At the HSE06 level, C migration by the vacancy mechanism in bixbyite In2O3 (Ia-3) (path: the lowest for long-range travel, on O's site, paired with a vacancy of O, charge 0) (remark: depends on the cell's size; a rival form or path lies close; not checked against measurements) shows a pressure derivative of the migration barrier, dE_m/dP of 1.9 Å³, a biaxial strain sensitivity of the activation energy for migration, (001) plane, tension positive, signed minimum over orientations of -195 meV/%, a highest slope of migration energy vs. tensile biaxial strain in the (001) plane among hop orientations of 100 meV/%, a minimum strain derivative of the migration barrier over orientations, uniaxial stress along [110] (tensile strain positive) of -88 meV/% and a (∂Em/∂ε)_max over orientations, uniaxial stress along [110], tension positive of 59 meV/%.
At the ωB97X-D3(BJ) level, gaseous Mo(O2CH)3 (name: tris(formato)molybdenum) shows a zero-point energy correction of 1.992 eV.
According to r2SCAN+rVV10, the reaction C4H12NOSi* + H2 → C4H13NOSi + H* at a full inhibitor layer of bis(dimethylamino)dimethylsilane (bound by SiMe2(NMe2)2 + H* → SiC4H12N* + C2H7N; 2.0 per nm²) on OH-terminated amorphous TiO2 (4.1 OH nm⁻²) (1.46 nm² surface unit cell) (remark: one patch of a glass that a learned potential made) has a ZPE correction to the transition-state energy, relative to the separated reactants of 0.11 eV.
At the LAK with a full core hole on r2SCAN geometries level, an O atom (neighbours Zn at 2.01 Å (which has 4 O), In at 2.12 Å (5 O), In at 2.21 Å (6 O), In at 2.33 Å (6 O)) in a-InGaZnO (In:Ga:Zn = 4:2:3) (pristine, quenched model 1, 1 eV broadening, energies calibrated against the measured ZnO peak) (remark: such values missed their lab check; a learned potential made the glass) shows an oxygen K-edge photoabsorption onset (defined by σ reaching 0.25 Mb) of 531.62 eV, an O K-edge XAS centroid (528–548 eV) of 538.09 eV, a 1st peak energy in O K-XANES (of 2 peaks) of 533.4 eV and an E_peak (O K-edge XAS, 2nd of 2 peaks) of 536.4 eV.
According to HSE06, NiP (Pbca) (r2SCAN structure, axes a < c < b) has an areal ballistic conductance for transport normal to the (001) plane of 0.203 ×10¹⁵ S/m², an areal ballistic conductance for transport normal to the (100) plane of 0.227 ×10¹⁵ S/m², an areal ballistic conductance for transport normal to the (010) plane of 0.256 ×10¹⁵ S/m², an areal ballistic conductance for transport normal to the (110) plane of 0.237 ×10¹⁵ S/m², an areal ballistic conductance for transport normal to the (101) plane of 0.220 ×10¹⁵ S/m² and an areal ballistic conductance for transport normal to the (011) plane of 0.229 ×10¹⁵ S/m².
At the PBEsol level, sphalerite-type ZnO with Li and B occupying 16.7% and 16.7% of the cation sublattice, respectively (relaxed lattice parameters and positions (zero stress), one Zn32Li8B8O48 SQS, no configurational averaging) (remark: not checked against measurements) shows an energy relative to the wurtzite phase of -5.0 meV per formula unit.
At the LAK on r2SCAN geometries level, an O atom (bonded to 3 In; 2.81 Å from the defect) at an O vacancy (charge 0; the missing O was bonded to 3 In; nearest metals In at 1.5 Å, In at 1.9 Å, In at 2.9 Å, In at 3.5 Å and In at 3.7 Å) in amorphous In-Ga-Zn oxide (In:Ga:Zn = 4:1:1) (remark: such values missed their lab check; a learned potential made the glass; the structure isn't a minimum in HSE06) shows a ¹⁷O C_Q of 5.18 MHz.
According to PBEsol on r2SCAN geometries, the twin lamella three spacings thick on (111) in AlSb (F-43m) (both faces together) has a change in electron potential energy across the fault in the direction of the cation face of 0.008 eV.
According to HSE06 ΔSCF on r2SCAN+rVV10 geometries, an O atom (in C13H17HfO; bonded to C and Hf; accepting an H bond from N) of the adsorbed product of the step N-H* + Hf(MeCp)2Me(OMe) → N-Hf(MeCp)2(OMe)* + CH4 on (0001) surface of β-Si3N4 with NH2 and NH coverages of 6.0 and 6.0 nm⁻² (adsorbed at an areal density of 0.67/nm²) (remark: not checked against measurements; the product may have lower forms) has a core-level O 1s binding-energy shift (relative to O bonded to C and Hf in gaseous Hf(MeCp)2Me(OMe)) of -0.83 eV.
At the r2SCAN on r2SCAN+rVV10 geometries level, the reaction Al-O + HCl → Al-Cl + H-O of one molecule with one Al-O bond in amorphous Al2O3 network (a single typical 1.77 Å bond between the attacked Al (bound to 5 O) and the leaving O (bound to 3 Al, angles to the bond 130° and 134°)) (remark: the same calculation in r2SCAN+rVV10 missed its lab check on reaction energies; a learned potential made the glass; other bonds change too; the search is unsure in glasses with a metal; the molecule falls apart with no barrier; the attacked bond doesn't fully break; counted from a lower form of the glass) shows a reaction energy relative to the gas-phase molecule and the pristine glass (negative = exothermic) of 2.44 eV.
According to r2SCAN on r2SCAN+rVV10 geometries, a surface Al atom (bonded to 6 Ni and 4 Al, and to F of the adsorbate; 0.1 Å above the adsorbate-free surface's top heavy atom) beside intact adsorbed TiF4 on pristine NiAl(110) (adsorbed at an areal density of 1.08/nm²) has a ground-state q_Bader(Al) of 1.77 e and a q_Bader(Al) with the core hole (hole charge included) of 0.39 e.
At the RPBE level, the F_i defect in Ru2Al3 (I4/mmm) (remark: not checked against measurements) shows a formation energy relative to the most stable F site in the extreme Ru-rich limit, where a native defect has zero formation energy of 0.18 eV, a formation energy relative to the most stable F site in the extreme Al-rich limit, where a native defect has zero formation energy of 2.03 eV and an E_f − E_f,min for F sites at mid-range chemical potentials of 0.99 eV.
At the transition-state theory on optB88-vdW//r2SCAN+rVV10 level, SiH4 adsorbed on methylated a-SiO2 slab modeling SiOCH, bearing 2.8 Si-CH3 groups and 1.4 OH groups per nm² (1.45 nm² surface unit cell) (remark: not checked against measurements; one patch of a glass that a learned potential made; the slab may have a lower form) shows an Arrhenius Ea for molecular desorption at 250 °C of 0.31 eV, a log10 of the molecular desorption rate constant in s⁻¹ at 150 °C of 10.1, a log10 of the molecular desorption rate constant in s⁻¹ at 250 °C of 10.8, a log10 of the molecular desorption rate constant in s⁻¹ at 350 °C of 11.3 and a log10 of the molecular desorption rate constant in s⁻¹ at 450 °C of 11.6.
At the r²SCAN level, an extra Bi atom in hydrogenated amorphous silicon carbonitride (SiCN:H) with 39% H (mean over cells' lowest sites) (remark: not checked against measurements; the glass is a bond-switching model) shows a (+1/+2) defect level above the top of the valence band of 0.16 eV, a (0/+1) defect level above the top of the valence band of 1.00 eV and a (−1/0) defect level above the top of the valence band of 2.30 eV.
At the LAK on r2SCAN geometries level, an O atom (bonded to 2 In and 2 Zn at 1.91 to 2.17 Å) in amorphous oxide of In and Zn in the atomic ratio 2:1 (defect-free, melt-quenched sample 1) (remark: such values missed their lab check; a learned potential made the glass) shows a ¹⁷O C_Q of -1.39 MHz.
At the ωB97X-D3(BJ) level, gaseous SnMeI3 (name: triiodo(methyl)tin) shows a stockholder (Hirshfeld) charge on Sn of 0.37 e, a methyl ligand Hirshfeld charge q(Me) of -0.04 e and a Hirshfeld charge per I atom of -0.11 e.
According to HSE06 ΔSCF on r2SCAN geometries, an In atom (neighbours O at 2.11, 2.13, 2.15, 2.29, 2.31 and 2.36 Å; nearest metal Ga at 3.02 Å; 2.77 Å from the defect) at interstitial H (charge +1; as a hydroxyl; nearest metals Zn at 2.4 Å, In at 2.7 Å, Ga at 2.8 Å, In at 2.8 Å and Zn at 3.0 Å) in a-InGaZnO (In:Ga:Zn = 5:1:3) (remark: not checked against measurements; a learned potential made the glass; without the cell's charged background, about 0.2 eV higher per unit of positive charge) has an In 3d chemical shift in binding energy, referenced to the average of all In sites in the defect-free film of 0.09 eV.
According to PBEsol, magnesium- and hafnium-codoped wurtzite AlN, with 16.7% and 16.7% of cation sites occupied, respectively ((0001) thin film under +3% biaxial strain, one quasirandom Al32Mg8Hf8N48 supercell, monodomain state) (remark: not checked against measurements) has an e33 piezoelectric coefficient of 3.76 C m⁻², an e31 piezoelectric coefficient of -0.68 C m⁻², an e15 piezoelectric coefficient of -0.11 C m⁻² and an effective e31 of a clamped film of -4.22 C m⁻².
At the PBE0-D3(BJ)//ωB97X-D3(BJ) level, the electron-impact fragmentation of MoOF gas into the cation MoF⁺ and the atomic anion O⁻ (remark: not checked against measurements) shows a thermodynamic energy threshold E_thr at 0 K of 12.91 eV.
At the HSE06 level, V_Hf-H_i in hafnon (HfSiO4) (charge 0, spin 1/2, about C1 symmetry, nucleus: O with 1 Si at 1.61 Å and 2 Hf at 2.13 to 2.27 Å, 2.73 Å from the atom with the most spin) (remark: this charge is never the stable one) shows a smallest-magnitude principal value of the ¹⁷O hyperfine tensor of 3.13 MHz, a ¹⁷O A-tensor eigenvalue of intermediate magnitude of 3.32 MHz, a ¹⁷O HFC principal value Aii (greatest in magnitude) of -11.7 MHz and an A_iso^core(¹⁷O) of 3.89 MHz.
According to PBE0-D3(BJ), the gas-phase reaction Sc(Me-amd)3 + H2O → Sc(OH)(Me-amd)2 + HMe-amd (Me-amd: N,N'-dimethylacetamidinato) (remark: not checked against measurements) has a ΔH_rxn at 298 K of 14.8 kJ mol⁻¹ and a reaction entropy at a temperature of 298 K and a pressure of 1 bar of 67 J/(mol K).
At the scalar-relativistic ωB97M-V level, a neutral N atom interacting with a neutral Os atom in vacuum (lowest-lying state found, measured from the free-atom dissociation limit) (remark: not checked against measurements) shows a potential energy of interaction with the atoms 0.5 Å apart of 795.4 eV, a potential energy of interaction with the atoms 0.6 Å apart of 436.8 eV and a potential energy of interaction with the atoms 0.7 Å apart of 241.5 eV.
At the r2SCAN+rVV10//rev-vdW-DF2 level, Mo(110): AlH3(N(CH3)3)* -> AlH2(N(CH3)3)* + H* (remark: this method puts whole depositions too far uphill) shows a ΔE of reaction with adsorbates at infinite separation of -0.16 eV.
According to r2SCAN (VASP), Al_Au at the ISF on the (111) plane in Au (Fm-3m) (remark: this method missed its lab check) has a Δγ per 1% of sites (dilute random solution estimate) of -2.8 mJ/m².